At the r2SCAN level, LiAgBi2ZrO4Se2 (I-4m2) shows a ΔE_mix vs. I4/mmm Li2Bi2ZrO4Se2 and I4/mmm Ag2Bi2ZrO4Se2 of 4.482 meV per atom.